Within PBE, ordered YSc0.5Al0.25In0.25N2 [P1] is found to have a directionally averaged hole effective mass (harmonic mean) of 0.710 mₑ and a mixing energy relative to Y2ScInN4 and Y2ScAlN4 in the Cm structure of 1.315 meV per atom.
Within PBEsol, LiAg2Br3(0 1 0) surface [Cmmm] (film 8.4 angstroms in thickness) is found to have an E_vac − E_VBM of 5.0 eV.
AlBN2(11-20) surface [P3m1] (film 8.6 angstroms in thickness) was studied in HSE06, where its electron affinity (EA) equals 2.0 eV.
TiCrV2O8 [C2/m] was studied in r2SCAN, where its net magnetization equals 0.3 Bohr magnetons per atom.
Within PBE, Ga2AlP2As [Cm] (remark: doubtful: it includes the strain energy of another functional's geometry) is found to have a formation enthalpy of -0.4 eV atom⁻¹.
h-TiAl2(1 0 0) surface (film 7.8 angstroms in thickness) was studied in PBEsol, where its surface energy equals 1.9 J m-2.
Ru2HgSi [P4/mmm] was studied in PBEsol (remark: without LO-TO splitting), where its maximum zone-center phonon frequency (no LO-TO splitting) equals 338 cm⁻¹.
The (10-10) surface of CdMn3Te4 [P-3m1] (3.7 Å film) was studied in PET-OMat-S (machine-learned potential) (remark: not the ground state), where its surface energy equals 0.3 J m-2.
Within r2SCAN, a 2D sheet of PtS2 [P-3m1] (layer count 1) (remark: doubtful) is found to have a directionally averaged hole effective mass (harmonic mean) of 0.784 mₑ.
In4HfGeSi2O14 [Cm] was studied in optB88-vdW, where its average electron effective mass equals 0.34 mₑ.
Within optB88-vdW, a neutral Mo vacancy in WMoTe4 [P-6m2] (24-atom cell, from the pure elements) (remark: doubtful: it includes the strain energy of another functional's geometry) is found to have a formation energy E_f of 2.6 eV.
Within PBEsol+U, Mg-site Cu (Cu_Mg) (next to 2 As and 3 Br) in Mg4AsBr3Cl2 [P-62m] (x_Cu = 25%) (remark: doubtful) is found to have a total spin magnetic moment of the cell of 0.200 μ_B and a maximum atom-resolved spin moment of 0.055 μ_B.
BaAg2As2(1 0 0) surface [I4/mmm] (film 6.7 angstroms in thickness) was studied in PBE, where its WF equals 3.2 eV.
Within PBEsol, Co-site Mn (Mn_Co) in CoNi3Al4 [P4/mmm] (1 in every 4 substituted) is found to have a substitutional energy of 0.8 eV.
Within LDA, Sb-site As (As_Sb) (next to 1 Al and 3 Ga) in Ga2AlPSb2 [P3m1] (1 in every 8 substituted) is found to have a density of states within about 0.4 eV of the Fermi energy of 0.053 states/eV per atom.
Within rVV10, a 2D sheet of MoSeTe [P3m1] (2-layer stack) (remark: doubtful) is found to have an electron affinity (EA) of 3.6 eV.
Within LDA, LaYTa2O8 [P2] is found to have a mixing energy relative to YTaO4 and LaTaO4 in the P2/c structure of 13.24 meV per atom and a directionally averaged hole effective mass (harmonic mean) of 1.957 mₑ.
AlB2-type CrB2(11-20) surface [P6/mmm] (film 5.9 angstroms in thickness) was studied in r2SCAN, where its net magnetization equals 0.1 Bohr magnetons per atom.
Within PBE+D3(BJ), a neutral Cu-on-Se antisite (Cu_Se) (site 1 of 3) in La3CuGeSe7 [P63] (24-atom simulation cell) is found to have a total spin magnetic moment of the cell of 0.996 μ_B and a maximum atom-resolved spin moment of 0.088 μ_B.
Within PET-OMAD-S (machine-learned potential), In4GaSb5 [Imm2] is found to have a formation enthalpy of -0.1 eV atom⁻¹.
Within PBE, LiMnAs(1 0 0) surface [P4/nmm] (film 9.6 angstroms in thickness) (remark: not the ground state) is found to have a calculated energy gap of 0.0 eV.
ordered CdSe0.5Te0.5(11-20) surface [P3m1] (film 9.1 angstroms in thickness) was studied in PBE+D3(BJ), where its calculated minimum direct band gap equals 1.484 eV.
Within LDA, a neutral Ge monovacancy (V_Ge) in GeSi2O6 [C2] (36-atom simulation cell) is found to have a total spin magnetic moment of the cell of 4 μ_B and a maximum atom-resolved spin moment of 0.895 μ_B.
A neutral Ni monovacancy (V_Ni) in CoNi [R-3m] (Ni-rich limit, 32-atom supercell) was studied in PBEsol, where its formation energy E_f equals 2.0 eV.
Within mBJ, ordered Mg0.875Zn0.125O [Cmmm] is found to have a calculated largest energy gap near the Fermi level of 5.491 eV and a calculated HOMO-LUMO energy gap ΔEHL of 5.491 eV.
Within PBE, InAlAsBi [R3m] is found to have a calculated energy gap of 0.0 eV.
Within PBEsol, a (111) film of Be2B (about 11 Å thick, with Ti for the outermost Be) is found to have a calculated energy gap of 0.0 eV.
Hf3CN2 [P-3m1] was studied in PET-OMat-S (machine-learned potential), where its lowest q = 0 optical phonon frequency ν_opt (minus sign if imaginary) equals 94.83 cm⁻¹.
Within PBEsol, a neutral H interstitial defect (H_i) in Y3Au2 [P4/mbm] (Au-rich limit, 30-atom supercell) is found to have a formation energy E_f of -0.9 eV.
Li5Al4(11-20) surface [P-3m1] (film 8.9 angstroms in thickness) was studied in PBE+D3(BJ), where its density of states within about 0.2 eV of the Fermi energy equals 0.336 states/eV per atom.
BiSbRuFeO6 [R3] was studied in PBEsol, where its density of states within about 0.4 eV of the Fermi energy equals 0.680 states/eV per atom, its spin polarization near EF equals -5.51 %, its maximum atom-resolved spin moment equals 3.529 μ_B and its mixing energy relative to Bi2RuFeO6 and Sb2RuFeO6 in the R3 structure equals 7.507 meV per atom.
YAl3N4(1 0 0) surface [C2/m] (film 14.8 angstroms in thickness) was studied in PBE, where its surface energy equals 1.9 J m-2.